Computed values

tetragonal MgScNO [P4/mmm], pressure: 7.5 GPa by HSEsol => calculated lowest direct band-gap energy E_dir 1.814 eV
thortveitite-type scandium digermanate [C2/m], biaxial ε∥ = -0.75%, (100) plane by HSE06 => calculated lowest direct band-gap energy E_dir 6.425 eV, elastic strain energy 0.931 meV/atom, direction-averaged in-plane stress σip (positive for tension) -1.601 GPa
orthorhombic K2PtS2 [Immm], biaxial ε∥ = +1%, (010) plane by HSE06 => calculated lowest direct band-gap energy E_dir 3.053 eV
tetragonal AuAsO4 [I-4] by HSE06 => calculated lowest direct band-gap energy E_dir 3.911 eV, directionally averaged hole effective mass (harmonic mean) 3.389 m₀